DFT results

When Al at the Σ5 symmetric tilt grain boundary on the (210) plane with [001] tilt axis in fcc Cu (substituting for Cu 2.6 Å from the boundary plane, one solute atom per 0.86 nm²) is calculated with r²SCAN (remark: this method missed its lab check), the segregation energy from substitutional solution in bulk copper (negative when the solute is bound) is -0.03 eV.
We ran HSE06 ΔSCF on r²SCAN+rVV10 geometries on a Hf atom (bonded to 10 C and 2 Cl, and to O of the surface) of intact adsorbed HfCp2Cl2 on amorphous Al2O3 with 7.2 OH per nm² (coverage 0.90 per nm²) (remark: not checked against measurements; one small patch, and a learned potential made the glass; the surface is metastable, as it has a lower form; less sure for a transition metal in a compound) and found that its core-level Hf 4f7/2 binding-energy shift (relative to Hf bonded to 2 Cl and 10 C in gaseous HfCp2Cl2) is -0.51 eV.
When the aqueous cleavage of the Si-Cl bond of SiH(SiH3)2-Cl (a cluster model of silicon after a halogen's etch) by water (helped by HF) (3 further explicit waters, etchant at 1 mol/L, associative path) is calculated with B3LYP-D4/C-PCM (remark: this method missed its lab check; rough, as its top isn't a saddle), the free energy rise between the two structures that determine the ωB97M-V barrier (25 °C) is 44.1 kJ mol⁻¹.
We ran RPBE ΔSCF on r²SCAN+rVV10 geometries on a Si atom (bonded to 3 H and N) of intact adsorbed SiH3(NiPr2) on pristine Ru(0001) (coverage 0.99 per nm²) (remark: its lab check passed, but had no case like this; at best metastable, as a reacted form is lower; the hole is probably overscreened in this small cell; a charge-transfer final state, so the main line may lie higher) and found that its Si 2p3/2 BE (vs. EF, one-point calibration to experiment) is 101.05 eV.
When a freestanding rutile-type TiO2 (P42/mnm) nanosheet with (100) faces and a thickness of 6 cation layers (2×2 cell, with 2 × (O added as a peroxide) on each face per 54 Å² cell) is calculated with r²SCAN+rVV10 (remark: not checked against measurements), the average bond length d_avg in cation layer 1 from the surface (mean of both sides of the slab) is 1.947 Å, the average bond length d_avg in cation layer 2 from the surface (mean of both sides of the slab) is 1.946 Å and the average bond length d_avg in cation layer 3 from the surface (mean of both sides of the slab) is 1.950 Å.
We ran r²SCAN+rVV10 on a shorted capacitor of wurtzite Zn0.67Mg0.33O (0001) between Al(111) electrodes (8 cation planes thick, ordered alloy with zigzag chains of the rarer cation, fcc Al strained to fit the film, single domain, planes counted from the interface that the polarization points away from) (remark: not checked against measurements; an electrode reconstructed; an interface reacted) and found that its layer-resolved out-of-plane cation–anion polar shift (cation layer 1) is 2.65 Å, its layer-resolved out-of-plane cation–anion polar shift (cation layer 2) is 0.60 Å, its layer-resolved out-of-plane cation–anion polar shift (cation layer 3) is 0.61 Å, its layer-resolved out-of-plane cation–anion polar shift (cation layer 4) is 0.61 Å, its layer-resolved out-of-plane cation–anion polar shift (cation layer 5) is 0.61 Å and its layer-resolved out-of-plane cation–anion polar shift (cation layer 6) is 0.60 Å.
We ran RPBE on rescaled r²SCAN geometries on a free-standing 1.24 nm thick (100) film of CoSi2 (space group Fm-3m) (9 atomic layers, both faces Si-terminated, with 7.1 F atoms/nm² adsorbed in an ordered layer on the top face) (remark: not checked against measurements) and found that its E_ads per F atom (vs. ½ F2, negative = exothermic, ZPE excluded) is -3.98 eV.
When a Mn substitutional on Ga (Mn(Ga)) in cubic gallium monophosphide (in its lowest form at each charge) is calculated with r²SCAN (remark: not checked against measurements), the acceptor ionization energy (0/-) is 0.27 eV, the d(ET − EV)/dp, 0/-1 level is 10 meV/GPa and the pressure derivative of the (0/-1) level depth below the conduction-band minimum is -29 meV/GPa. Experiment gives GaP (F-43m) a defect level above the valence band of 400 meV (for Mn, acceptor, Ga site).
We ran r²SCAN on r²SCAN+rVV10 geometries on Al_Hf–V_O complex at the 180° (100) domain wall in orthorhombic Pca2_1 Hf0.5Zr0.5O2 (with the tetragonal pattern reversed and the polar layers in register, cations ordered in planes that alternate along c, charge +1, defect at (0, 0, 0) and (-0.25, -0.25, -0.25) of the non-polar parent's cell, 3-fold O site, one defect per 51 Å² of wall, wall moving with oxygen crossing the cation plane) (remark: not checked against measurements) and found that its domain-wall propagation barrier in the absence of the defect, at equal wall area is 0.105 eV.
When a shorted metal-ferroelectric-metal structure of Pca2_1 Hf0.5Zr0.5O2(111) with Ru(0001) as top and bottom electrodes (6 cation planes thick, ordered alloy, hcp Ru strained to fit the film, abrupt single-domain model, polarization counted from cubic fluorite, with 1/2 H added for each outermost cation at its top interface, polarized toward the top interface, at the interface that the polarization points away from) is calculated with r²SCAN+rVV10 (remark: not checked against measurements), the interface distance d from the film's terminal cations to the electrode's first atomic layer is 2.89 Å, the buckling Δz of the first electrode plane is 0.15 Å, the σ_Bader (electrode half next to the interface) is 1.34 e/nm², the average net charge on the film's outermost oxygen atoms from Bader analysis is -1.24 e and the maximum height of the film's O atoms above its outermost cation plane is 0.98 Å.
When He occupying an interstitial site at an APB on the (110) plane of gallium(III) antimonide (space group F-43m, cubic) (charge 0, relative to its lowest site in the bulk) is calculated with HSE06 on r²SCAN geometries (VASP) (remark: not checked against measurements), the segregation energy at a site with 3 gallium and 1 antimony neighbours, 1.1 Å from the fault centre is 0.026 eV and the site energy ΔE for 4-fold Ga coordination, 3.2 Å from the central plane of the planar defect is -0.012 eV.
We ran HSE on oxygen-vacancy–hydrogen complex near the interface of an amorphous Al2O3 film on amorphous InGaZn4O7 (1.0 Å into the amorphous InGaZn4O7 from interface 1) (remark: one site in one model; shallow levels aren't counted; the passivant doesn't stay bonded at the defect; includes a wider rearrangement of the stack; its depth differs with its charge) and found that its preferred charge state for a Fermi level at the valence band top of amorphous InGaZn4O7 is 3 e and its stable charge state at the CBM of amorphous InGaZn4O7 is 1 e.
We ran HSE06-D3(BJ)//r²SCAN+rVV10 on tricarbonyl(trimethylenemethane)ruthenium adsorbed on a full inhibitor layer of HCOOH (bound by HCOOH + NH2* → CHO2* + NH3; 4.3 per nm²), less one molecule per cell, on amorphous Si3N4 with 4.3 NH2 and 4.3 NH per nm² (1.16 nm² cell) (remark: not checked against measurements; one patch of a glass that a learned potential made; the slab has a lower form) and found that its molecular adsorption energy (negative if bound) is -0.66 eV.
When the gas-phase ion-pair formation e⁻ + SnMe2Br → SnMeBr⁺ + CH3⁻ + e⁻ is calculated with ωB97M-V//ωB97X-D3(BJ) (remark: not checked against measurements), the thermodynamic threshold energy at 0 K is 9.77 eV.
When one Cl2 molecule in OSG (SiCOH) with a Si-CH2-Si to Si-O-Si ratio of 1:3 (Si32C16O48H32 cell) (at one cell's bottleneck, in a ring of 8 Si, 1 C and 7 O atoms, centred 1.45 Å from the nearest atom of the undisturbed glass, closest contact Cl to H 2.40 Å) is calculated with rev-vdW-DF2 on r²SCAN+rVV10 geometries (remark: not checked against measurements; the glass is a bond-switching model; for the intact gas, which may also react with the glass), the permeation energy barrier ΔE_perm (top of the easiest pathway through the glass, with the free gas as zero) is 0.85 eV and the energy barrier for diffusion along the easiest path through the glass (highest point minus lowest-energy site) is 1.41 eV.
We ran r²SCAN on 3C-SiC:As (F-43m, [As] = 1.8×10²¹ cm⁻³, 3.7% of C sites) (periodic array of neutral dopants, at the undoped r2SCAN lattice, no spin-orbit coupling) (remark: the same calculation in HSE06 missed its lab check) and found that its Fermi level position above the VBM is 2.137 eV, its electron Drude effective mass is 0.381 m_0 and its unscreened free-carrier plasma energy is 2.55 eV.
We ran rev-vdW-DF2 in Quantum ESPRESSO on VASP's geometries on an R-type MoSe2/WSe2 heterobilayer (MoSe2 on top) with AbA BcB stacking (sites lettered from the bottom, anions in capitals, strained to a common lattice) (remark: not checked against measurements) and found that its electrostatic potential jump from the vacuum below to the vacuum above is -91.3 mV.
When gaseous SnMe2Cl2 (name: dichlorodimethyltin) is calculated with ωB97M-V//ωB97X-D3(BJ), the positive-ion energy change on relaxing from the neutral's geometry is -0.64 eV.
We ran ωB97M-V//ωB97X-D3(BJ) on the reaction VO2(OH)(g) + e⁻ → VO2⁻(g) + OH(g) (remark: not checked against measurements; unsure, as CCSD(T) disagrees) and found that its thermodynamic threshold energy at 0 K is 2.53 eV.
When an isolated neutral Ar–W atom pair (lowest electronic state found, relative to the separate atoms) is calculated with scalar-relativistic Hartree-Fock (remark: not checked against measurements; lacks spin-orbit coupling, which matters here), the potential energy of interaction with the atoms 1 Å apart is 149.6 eV, the potential energy of interaction with the atoms 1.1 Å apart is 99.91 eV, the potential energy of interaction with the atoms 1.2 Å apart is 67.64 eV, the potential energy of interaction with the atoms 1.3 Å apart is 46.44 eV, the potential energy of interaction with the atoms 1.4 Å apart is 32.28 eV and the potential energy of interaction with the atoms 1.5 Å apart is 22.59 eV.
We ran r²SCAN on interstitial Ru in amorphous GeSe2 (charge +1, mean over cells' lowest sites) (remark: this method missed its lab check; a learned potential made the glass; the guest binds to a flaw of the glass in some cells; an electronic state is unsure) and found that its nearest-neighbour distance from Ru is 2.37 Å.
When an O atom (bonded to 3 Ga at 1.88 to 2.04 Å) in amorphous In-Ga oxide (In:Ga = 1:5) (defect-free, quenched sample 2) is calculated with LAK on r²SCAN geometries (remark: such values missed their lab check; a learned potential made the glass), the electric quadrupole coupling constant C_Q of the O-17 nucleus is 3.56 MHz.
We ran HSE on a vacant Si site near the SiO2/4H-SiC interface, SiO2 on both polar faces (5.8 Å into the 4H-SiC from interface 1, the Si face, (0001), of 4H-SiC against SiO2, at a site bonded to 4 C) (remark: one site in one model; the defect moves or rebonds away from this site; this method missed its lab check) and found that its ε_vert(+1 → 0) − E_VBM of 4H-SiC is 2.49 eV, its E_relax after vertical transition (+1 → 0) is 0.52 eV, its ε_vert(0 → +1) − E_VBM of 4H-SiC is 1.45 eV, its E_relax after vertical transition (0 → +1) is 0.52 eV and its configuration-coordinate difference ΔQ between the +1 and 0 charge states is 1.8 amu^½ Å.
We ran HSE on GaN (wurtzite), Li content 8.33% and Nb content 8.33% of cation sites (stress-free, one quasi-random Ga40Li4Nb4N48 cell) (remark: not checked against measurements) and found that its c-axis longitudinal speed of sound under open-circuit conditions is 7.11 km s⁻¹.